Q: What does optB88-vdW//rev-vdW-DF2 give for the reaction Rh(CH2CHCH2)* → Rh* + CH2CHCH2* on Al/Rh-terminated RhAl(110) precovered with 3.0 Cl per nm² (1.01 nm² cell) (remark: this method puts whole depositions too far uphill; the layer rearranges into a higher form than its reference, and a lower one may exist)?
A: The reaction energy with each species adsorbed separately is 0.15 eV.

Task: estimate the r2SCAN ΔSCF result for an O atom (neighbours Ga at 1.87 Å (which has 4 O), Ga at 2.02 Å (3 O), In at 2.10 Å (5 O), In at 2.34 Å (6 O); 2.65 Å from the defect) at an O vacancy holding two H (charge 0; as two H on metals; the missing O was bonded to 2 Ga; nearest metals Ga at 1.7 Å, Ga at 1.9 Å, Ga at 2.6 Å, In at 3.4 Å and In at 3.5 Å) in amorphous In-Ga-O with In:Ga = 1:2 (remark: not checked against measurements; a learned potential made the glass; includes a lasting rearrangement of the glass).
Answer: E_B(O 1s) − ⟨E_B(O 1s, defect-free film)⟩ 0.58 eV

Q: What does RPBE + harmonic transition-state theory on rescaled r2SCAN geometries and vibrations give for S migration by the interstitial mechanism in TiSi [Pnma] (in the slowest direction, along [001]) (remark: not checked against measurements; most of the impurity would be trapped at vacancies, so a measured diffusivity would be lower)?
A: The common logarithm of the diffusion constant in m² s⁻¹ at 100 °C is -34.5, the common logarithm of the diffusion constant in m² s⁻¹ at 400 °C is -21.8, the common logarithm of the diffusion constant in m² s⁻¹ at 800 °C is -16.0, the apparent activation energy of the diffusion coefficient at 400 °C is 2.11 eV and the log10 of the diffusion pre-exponential factor D_0 (m²/s) at 400 °C is -6.1.

Task: estimate the ωB97M-V/SMD//B3LYP-D4 with no outer waters result for the aqueous conversion of [Ca(NH2OH)(OH)(H2O)6]⁺ (dodecahedral, singlet, ligand bound by 1 amine N, protonated at O on N) to [Ca(NH2OH)(OH)(H2O)4]⁺ (octahedral, singlet, ligand bound by 1 amine N, protonated at O on N) (balanced by liquid water; ligand, in any protonation state: hydroxylamine) (remark: not checked against measurements).
Answer: ΔG° at 25 °C -8.2 kJ/mol

Q: What does r²SCAN give for Th diffusion along the coincidence interface of Ir(111) with Ta-terminated WC-type TaN(0001) (matched at 16:13 surface cells, rotated by 13.9°, TaN strained by 2.7% and 2.7%) (remark: this method missed its lab check; an idealized interface)?
A: The ΔE_sub of Th relative to the most stable Th state there is 0.01 eV and the energy of the Th_Ir–V_Ir pair relative to the most stable Th state there is 0.00 eV.

Task: estimate the DD-PBE0 on HSE06 geometries result for a defect pair of vanadium on the Si site and the Si vacancy in 4H-SiC (4H polytype, charge -1, spin 1, on the hexagonal site of Si and the quasi-cubic site of Si, about Cs symmetry, nucleus: C with 3 Si at 1.83 Å, 3.33 Å from the atom with the most spin, mean of 2 alike).
Answer: A_iso(¹³C) 57.7 MHz, ¹³C anisotropic hyperfine parameter b (A∥ = a + 2b) 21.4 MHz and integrated spin magnetization in the atom's Voronoi volume 0.490 electrons

Task: estimate the ωB97M-V//ωB97X-D3(BJ) result for the gas-phase insertion Pt(MeCp)(CH3)3 + SiHCl → Pt(SiHClCH3)(MeCp)(CH3)2.
Answer: transmission coefficient κ (Eckart tunneling, highest TS, 100 °C) 1, transmission coefficient κ (Eckart tunneling, highest TS, 200 °C) 1, transmission coefficient κ (Eckart tunneling, highest TS, 300 °C) 1 and transmission coefficient κ (Eckart tunneling, highest TS, 400 °C) 1

Task: estimate the r2SCAN ΔSCF on r2SCAN+rVV10 geometries result for a Cl atom (in ClH2Si; bonded to Si, and to Al of the surface) of reacted SiH2Cl2 (split into ClH2Si (on Al and F) and Cl (on Al)) on F/AlN(0001) at θ = 0.75 F per surface Al (surface coverage 1.00 nm⁻²) (remark: its lab check passed, but had no case like this; the slab has an unscreened polarization field; the slab's own field lowers the top's lines by roughly 0.55 eV against the substrate's; other products may be lower).
Answer: Cl 2p3/2 core ionization energy (relative to the vacuum level of the surface with no adsorbate, calibrated using one experimental peak) 207.11 eV

Q: What does PBEsol on r2SCAN+rVV10 geometries give for a free-standing (111) film of 6 cation layers cut from monoclinic (P21/c) HfO2 (bare, doped with 1 Si for Hf per 49 Å² cell, dopants in the outermost cation layer) (remark: not checked against measurements)?
A: The Si dopant formation energy with α-cristobalite as the source and m-HfO2 as the sink is 0.397 eV per Si and the change in E_vac(dopant side) − E_vac(far side) due to doping is 0.31 eV.

Q: What does HSE06 on r2SCAN+rVV10 geometries give for a parallel bilayer of CdI2-type ZnBr2 on PtSe2 in AbC AbC stacking (stacking order: bottom → top, anions: uppercase, in-plane lattices: strained to match) (remark: not checked against measurements)?
A: The vacuum-aligned VBM at Γ (upper-side vacuum) is -5.950 eV, the VBM weight on layer 1 from the bottom is 100 %, the VBM weight on layer 2 from the bottom is 0.00 %, the conduction-band minimum E_CBM at fractional position 0.44 along Γ→M, with the vacuum level above set to zero is -3.991 eV, the share of the CBM partial charge density in layer 1 from the bottom is 98 % and the share of the CBM partial charge density in layer 2 from the bottom is 2 %.

Q: What does harmonic transition-state theory on r2SCAN+rVV10//rev-vdW-DF2 give for the CHCHCCHCHCHC* → CHCCHCHCHC* + CH* step on the Ni/Si-terminated NiSi(010) slab (bulk axes ordered b < a < c) (remark: the same calculation in rev-vdW-DF2 missed its lab check on barriers; the surface itself rearranges; the barrier may be too low, as DFT didn't follow the whole path)?
A: The log10 of the forward rate constant in s⁻¹ at 200 °C is -1.3, the log10 of the forward rate constant in s⁻¹ at 300 °C is 1.3, the log10 of the forward rate constant in s⁻¹ at 400 °C is 3.1 and the log10 of the site-normalized backward rate constant in s⁻¹ at unit coverages, 300 °C is 3.3.

Task: estimate the ωB97M-V/C-PCM//B3LYP-D4 result for acid-mediated (H3O⁺) hydrolytic scission of the Si–O bond in aqueous Si(OH)3-OTi(OH)3 (a molecular model of titanium silicate) (3 additional explicit water molecules, 1 M etchant, associative mechanism) (remark: this method missed its lab check; includes the metal's uptake of water; the metal may hold too few waters; forms with a further bridge, which can be much lower, were left out).
Answer: reactant-complex free energy at 25 °C, referenced to the free reactants -14.8 kJ/mol, Gibbs free energy of the first transition state (Si-O bond formation and H transfer) relative to the separated reactants at 25 °C 37.8 kJ/mol, ΔG of the adduct intermediate with respect to the separate reactants at 25 °C 34.9 kJ/mol, Gibbs energy at 25 °C of the second transition state, where the silicon–oxygen bond breaks, referenced to infinitely separated reactants 35.8 kJ/mol and G_rel of the product complex (25 °C, reference: infinitely separated reactants) 7.2 kJ/mol

Q: What does r2SCAN on HSE06 geometries give for a defect pair of In on a lattice site and Se on a lattice site in diamond cubic Si (charge 0, spin 1/2, about C3v symmetry, nucleus: Si with 4 Si at 2.36 Å, 3.71 Å from the atom with the most spin, mean of 6 alike) (remark: probably depends on the cell's size)?
A: The integrated spin magnetization in the atom's Voronoi volume is 0.014 electrons.

Q: What does HSE06 ΔSCF on r2SCAN geometries give for an In atom (with a share of the trapped electrons; neighbours O at 2.08, 2.18, 2.24 and 2.50 Å; nearest metal In at 2.88 Å; 1.33 Å from the defect) at an O vacancy (charge 0; the missing O was bonded to 3 In; nearest metals In at 1.3 Å, In at 1.7 Å, In at 3.4 Å, Zn at 3.5 Å and In at 3.5 Å) in amorphous In-Zn-O with In:Zn = 2:1 (remark: not checked against measurements; a learned potential made the glass; the structure isn't a minimum in HSE06; it may ionize in a larger cell; includes a lasting rearrangement of the glass)?
A: The E_B(In 3d) − ⟨E_B(In 3d, defect-free film)⟩ is -0.90 eV.

Task: estimate the r2SCAN + harmonic transition-state theory result for an O vacancy near the interface of Al2O3 on As-terminated In0.5Ga0.5As(001) (1.8 Å into the amorphous Al2O3 from interface 1, the upper As-terminated (001) face of In0.5Ga0.5As against Al2O3, total charge +2, reaction: H in the O vacancy + H on a nearby anion → the vacancy + H2) (remark: one path at one site in one model; the H2 is bound to the site; the reactants have a lower arrangement; only H's modes are counted, with one too many at the saddle; no tunnelling; not checked against measurements).
Answer: forward H/D kinetic isotope effect at 125 °C 1.9 and forward H/D kinetic isotope effect at 400 °C 1.4

Task: estimate the r2SCAN (VASP) result for Si on Au's site at the coherent twin boundary on (111) in Au [Fm-3m] (bulk site taken as the zero of energy) (remark: not checked against measurements).
Answer: segregation energy in a hexagonally stacked layer 0.0 Å from the fault centre -0.022 eV, E_site at d = 2.4 Å from the fault center (cubic layer) -0.013 eV and E_site at d = 4.8 Å from the fault center (cubic layer) -0.002 eV

Task: estimate the DLPNO-CCSD(T)/CBS//B3LYP-D4 plus ωB97M-V/SMD solvation result for HF-induced splitting of In(OH)2(H2O)-AsH2 (InAs model cluster) at its In–As bond under aqueous conditions (no further explicit waters, etchant at 1 mol/L, a second alternative to the lowest path found, a path on which the metal first binds the new group) (remark: this method missed its lab check; the metal has fewer neighbors than in many solids, so may react far more easily than its film; the metal may hold too few waters; ωB97M-V's barriers on metals are below measured ones).
Answer: effective activation Gibbs energy at 25 °C (maximum rise above the lowest preceding minimum, reactants included) 126.7 kJ/mol

Q: What does r²SCAN give for a Ga atom (bonded to 4 O; 3.06 Å from the defect) at interstitial H (charge +1; as a hydroxyl; nearest metals Ga at 2.4 Å, Ga at 2.5 Å, Ga at 3.0 Å, Ga at 3.1 Å and Ga at 3.2 Å) in amorphous Ga2O3 (remark: such values missed their lab check; a learned potential made the glass)?
A: The ⁷¹Ga NMR quadrupolar coupling parameter C_Q is -15.0 MHz and the EFG tensor asymmetry is 0.28.

Task: estimate the DD-r2SCAN result for Ir on the Zr site in monoclinic ZrO2 (total magnetic moment 4 μB for q = +3 and 3 μB for q = +2) (remark: the spin is unsure; such values missed their lab check).
Answer: energy of the effective phonon mode at charge +3, 1D configuration coordinate for the +3/+2 transition 34 meV, reorganization energy in charge state +2, from the optimized geometry of charge state +3 1.26 eV, dimensionless Huang–Rhys coupling constant S for the defect relaxing in charge state +2 from its charge +3 geometry 30, energy of the effective phonon mode at charge +2, 1D configuration coordinate for the +3/+2 transition 37 meV and FWHM at 0 K of the luminescence from electron capture by a centre of charge +3 0.56 eV

Q: What does r2SCAN+rVV10 give for the tetragonal polymorph of Hf0.5Zr0.5O2 (P42/nmc) with 6.25% of its cation sites taken by Mg and 12.5% by Nb (stress-free, Hf13Zr13Nb4Mg2O64 SQS supercell, one configuration) (remark: the tetragonal cell is distorted, and is tetragonal only on average)?
A: The effective coordination number of magnesium is 5.4, the mean bond distance of Mg to its bonded neighbours is 2.094 Å, the effective coordination number of oxygen is 3.1 and the mean bond distance of O to its bonded neighbours is 2.109 Å.

Q: What does harmonic transition-state theory on rev-vdW-DF2 give for the dissociation SiH3Cl* → SiH3* + Cl* on the mixed Ru/Si-terminated RuSi(110) surface (CsCl structure) precovered with 6.2 CO per nm² (in-plane cell area 0.97 nm²) (remark: this method missed its lab check on clean surfaces' barriers; the surface itself rearranges)?
A: The log10 of the site-normalized backward rate constant in s⁻¹ at unit coverages, 300 °C is 5.6.

Q: What does LDA give for wurtzite-structure ZnO containing 25 at.% sodium and 25 at.% indium relative to total cations (stress-free, Zn24Na12In12O48 SQS supercell, one configuration) (remark: not checked against measurements)?
A: The a-axis length is 3.391 Å and the unit-cell dimension along the c axis is 5.116 Å.

Q: What does transition-state theory on r2SCAN+rVV10 give for the reaction Mg-O + HF → Mg-F + H-O of one molecule with one Mg-O bond in amorphous MgAl2O4 (at one 1.96 Å bond picked for a low transition state, with the attacked Mg bonded to 5 O, and the leaving O to 2 Al and 1 Mg at angles of 109° and 133° to the bond) (remark: not checked against measurements; a learned potential made the glass; other bonds change too; the search is unsure in glasses with a metal; rough, as the saddle's unstable mode wasn't resolved; the attacked bond doesn't fully break; no tunnelling or back reaction)?
A: The log10 per-bond rate (s⁻¹, equilibrated with 1 bar of gas, 400 °C) is 8.0 and the log10 per-bond rate (s⁻¹, equilibrated with 1 bar of gas, 900 °C) is 6.9.

Task: estimate the RPBE on r2SCAN+rVV10 geometries result for (001)-oriented polar orthorhombic HfO2 (space group Pca2_1) between short-circuited (0001)-oriented zirconium electrodes (film thickness: 8 cation planes, electrodes: hcp Zr strained to the film, interfaces: abrupt, single domain, P reference: cubic fluorite) (remark: the same calculation in HSE06 missed its lab check; the electrode is strained by up to 7.1%; an electrode reconstructed).
Answer: electron Schottky barrier height with polarization pointing away from the interface 0.99 eV, n-type Schottky barrier with polarisation pointing towards the interface 1.24 eV, E_F − E_V at the interface that the polarisation points away from 3.57 eV and hole SBH at the interface on the head side of the polarization vector 3.33 eV